DFT results

crystal	symmetry	functional	result
Fr2ZnGe (francium zinc germanide)	Cmcm	r2SCAN meta-GGA	hole effective mass along the a axis 0.41 m_e; hole effective mass along [001] 0.68 m_e; effective mass of holes in the b direction 2.7 m_e
K2SrCeSe4	P2/m	r2SCAN+rVV10	mh at 10° to the (100) plane normal 0.83 m_e; effective mass of holes in the b direction 1.3 m_e; hole effective mass at 10° from the c axis 3.2 m_e
Ba7B4S13	C2/c	r2SCAN+rVV10	hole effective mass along a direction 8° from [101] 10 m_e; hole effective mass along a direction 8° from [10−1] 17 m_e; effective mass of holes in the b direction 20 m_e
Cs3P2Cl9	P-3m1	r2SCAN+rVV10	mh* (ab plane) 1.4 m_e; hole effective mass along [001] 0.60 m_e
C16H13Cl	P-1	r2SCAN+rVV10	hole effective mass along a direction 4° from [11−1] 10 m_e; hole effective mass along a direction 22° from [1−10] 20 m_e; hole effective mass along a direction 16° from [101] 35 m_e
C20H16ClNO	P-1	r2SCAN+rVV10	hole band mass in a direction inclined at 4° to [100] 8.5 m_e
LiAgCuF6 (lithium silver copper fluoride)	C2/c	r2SCAN meta-GGA	hole mass 14° off the ab-plane normal 3.7 m_e; effective mass of holes in the b direction 5.0 m_e; hole band mass in a direction inclined at 14° to [100] 5.2 m_e
SrCaAg2Cl6 (strontium calcium silver chloride)	R3	r2SCAN+rVV10	mh* (ab plane) 2.0 m_e; hole effective mass along [001] 1.3 m_e